DFT results

When Al₃Y₅C₄ [C2/m, no. 12] is calculated with r2SCAN, the magnetic moment is 0.0 μB per atom.
When RuCoSrO₅ [P2₁/c, no. 14] is calculated with r2SCAN, the formation energy is -1.7 eV/atom.